Computed values

a free-standing (001) film of 6 cation layers cut from polar orthorhombic (Pca21) ZrO2, polar axis c, 1×2 cell, with 2 × (OH⁻ added on the positive face and H⁺ added on the negative face), doped with 2 Dy for Zr and 1 O vacancy per 53 Å² cell, dopants in the outermost cation layer at the polarization's negative face by one-shot HSE06 on r2SCAN+rVV10 orbitals and geometries (remark: the same calculation in r2SCAN+rVV10 missed its lab check; the doped film is only metastable with the dopants in the middle; includes a rearrangement of a face with the dopants in the middle) => Dy dopant segregation energy referenced to the mid-film position, negative for favorable segregation -0.189 eV per Dy